Calculated properties

When the point defect Pt$_\text{Si}$ in 4H-silicon carbide (P6$_{3}$mc) (4H polytype, charge -2, spin 1, on the hexagonal site of Si, about C3v symmetry, nucleus: C with 3 Si at 1.80 to 1.81 Å and 1 Pt at 2.13 Å, 2.13 Å from the atom with the most spin) is calculated with r²SCAN on HSE06 geometries (remark: the ground state is unsure), the net spin on the atom (in its Voronoi cell) is 0.042 electrons.
We ran PBEsol on Sn diffusion along the symmetric tilt grain boundary of hcp Ru with boundary plane (11-21) and tilt axis [1-100] (remark: the same calculation in r2SCAN missed its lab check) and found that its energy of the substitutional Sn above the most stable state of Sn there is 0.00 eV and its energy of the pair of substitutional Sn and a vacancy on Ru sites above the most stable state of Sn there is 1.44 eV.
We ran r²SCAN ΔSCF on r²SCAN+rVV10 geometries on an F atom (in C5H2F6O2; bonded to C; F-C 1.34 Å; one of 3 alike) of reacted hexafluoroacetylacetone (enol) (inserted into a surface Si-Si bond) on F/Si(100)-(2×1) (1 ML, one F per dimer atom) (coverage 0.85 per nm²) (remark: not checked against measurements; other products may be lower) and found that its core-level F 1s binding-energy shift (relative to F bonded to C in gaseous Hhfac, F-C 1.35 Å) is -1.31 eV, its initial-state part of the F 1s shift (relative to F bonded to C in gaseous Hhfac, F-C 1.35 Å) is -0.17 eV and its final-state (screening) part of the F 1s shift (relative to F bonded to C in gaseous Hhfac, F-C 1.35 Å) is -1.14 eV.
When the aqueous conversion of [Ce(NO3)(H2O)8]³⁺ (tricapped trigonal prismatic, singlet, ligand bound by 1 O) to [Ce(NO3)(H2O)6]³⁺ (dodecahedral, singlet, ligand bound by 2 O) (balanced by liquid water; ligand, in any protonation state: nitrate) is calculated with PBE0-D3(BJ)/SMD//B3LYP-D4 with no outer waters (remark: not checked against measurements), the standard Gibbs energy change at 25 °C is -13.8 kJ/mol.
When the reaction Si3H8(g) → SiH(SiH3)2* + H* (dissociative adsorption; SiH(SiH3)2 goes to the Ge atom and H to the Sn atom) at the two atoms of one dimer (bare Ge and bare Sn) on Ge(001)-(2×1):H surface, apart from the reacting sites (2.56 nm² cell) is calculated with HSE06-D3(BJ)//r²SCAN+rVV10 (remark: r2SCAN+rVV10 missed its lab check on barriers; a lower path may exist), the activation barrier (from the adsorbed state) is 0.90 eV, the transition-state energy (relative to the separated reactants) is 0.04 eV, the reverse barrier is 1.98 eV and the overall barrier (largest rise from any state to a later one) is 0.90 eV.
We ran r²SCAN on Fe migration by the vacancy mechanism in Ti2AlN (P63/mmc) (on Al's site, paired with a vacancy of Al) (remark: this method missed its lab check; diffusion in real samples may be far faster) and found that its activation energy of diffusion with equilibrium vacancies (against bulk Al) is 4.12 eV.
When the H$_\text{i}$-Sc$_\text{Hf}$ complex in HZO (HfZrO$_{4}$) (Pc) (an ordered alloy, in its lowest form at each charge) is calculated with r²SCAN (remark: the supercell may bias an open shell's anisotropy; not checked against measurements), the lowest principal value of the elastic dipole (positive if it expands the crystal) (charge +1, Fermi level at the valence band top) is -2.1 eV, the middle principal value of the elastic dipole (positive if it expands the crystal) (charge +1, Fermi level at the valence band top) is 4.3 eV and the highest principal value of the elastic dipole (positive if it expands the crystal) (charge +1, Fermi level at the valence band top) is 6.1 eV.
We ran ωB97X-D3(BJ) on the entrance-channel complex of the gas-phase TaClF$_{4}$ + HCl → TaCl$_{2}$F$_{3}$ + HF protolysis (singlet) and found that its H-F distance (bond that the reaction forms) is 2.51 Å and its H-F Mayer bond order (bond that the reaction forms) is 0.00.
When the Hf$_\text{Al}$-Ga$_\text{Al}$ complex in α-alumina (charge 0, spin 1/2, about C3 symmetry, nucleus: Hf with 6 O at 2.04 to 2.09 Å, part of the defect, 2.67 Å from the atom with the most spin) is calculated with DD-PBE0 on HSE06 geometries (remark: hardly checked against measurements for such a metal; this charge is never the stable one; the orbital term is left out, and may be large; the isotropic part lacks core polarization), the isotropic ¹⁷⁷Hf hyperfine coupling a is 37.2 MHz and the axial ¹⁷⁷Hf hyperfine coupling b (A∥ = a + 2b) is 5.91 MHz.
We ran harmonic transition-state theory on RPBE//rev-vdW-DF2 on the reaction H2* → 2 H* on Ir(211) precovered with 2.2 (Cp) per nm² (1.82 nm² cell) (remark: any barrier to entering the layer is left out; the saddle is mainly another motion than the bond's breaking) and found that its log10 of the reaction probability per collision from the gas (300 °C, if the layer doesn't block it) is -3.0.
When the O$_\text{N}$-B$_\text{Ga}$ complex in wurtzite gallium nitride (charge +1, Cs symmetry, local vibrational mode: the 10th highest of 10, in a phonon gap) is calculated with r²SCAN (remark: its lab check passed, but had no case like this), the harmonic wavenumber is 353 cm-1.
When SnCl$_{2}$ + SiH$_{2}$I$_{2}$ → SnClI + SiH$_{2}$ClI (gas-phase ligand exchange) is calculated with CCSD(T)//ωB97X-D3(BJ) (remark: not checked against measurements), the reaction enthalpy at 298 K is -26.9 kJ/mol.
We ran r²SCAN-D4//ωB97X-D3(BJ) on the gas-phase protolysis NbI5 + H2O2 → Nb(OOH)I4 + HI (remark: the same calculation in ωB97M-V missed its lab check on transition metals' reaction enthalpies) and found that its reaction enthalpy at 298 K is -45.2 kJ/mol.
We ran rev-vdW-DF2 on Ti(CH$_{3}$)Cl$_{2}$* dissociation into TiCl$_{2}$* and CH$_{3}$* on the N/Ti-terminated TiN(100) surface and found that its Ti-C distance in the transition state (breaking bond) is 3.65 Å, its magnitude of the transition state's imaginary frequency (rigid slab) is 193 cm-1, its net Bader charge on the adsorbate in the transition state is -0.61 e and its zero-point correction to the forward barrier is -0.02 eV.
We ran r²SCAN on HSE06 geometries on N on O's site next to interstitial H in cubic Y2O3 (Ia-3) (charge -1, spin 1/2, about C1 symmetry, nucleus: O with 4 Y at 2.22 to 2.29 Å, 2.25 Å from the atom with the most spin) (remark: this charge is never the stable one) and found that its quadrupole coupling eQVzz/h of ¹⁷O is -1.00 MHz and its net spin on the atom (in its Voronoi cell) is 0.060 electrons.
We ran r²SCAN on an In atom (bonded to 6 O; 3.60 Å from the defect) at an O vacancy (charge 0; the missing O was bonded to 2 Ga and 1 Zn; nearest metals Ga at 1.5 Å, Ga at 1.7 Å, Zn at 2.1 Å, Ga at 3.2 Å and In at 3.5 Å) in amorphous In-Ga-Zn oxide (In:Ga:Zn = 10:1:1) (remark: such values missed their lab check, which had only other elements; a learned potential made the glass; it may ionize in a larger cell; the sign means little, as η is near 1) and found that its quadrupole coupling C_Q of ¹¹⁵In is -173 MHz and its field-gradient asymmetry η is 0.93.